Simulation summary

rhombohedral indium gallium aluminum antimonide (InGa3AlSb5) (space group R3m), biaxially strained by -2% in the (0001) plane / r²SCAN (remark: without LO-TO splitting) / highest zone-center phonon 328 cm⁻¹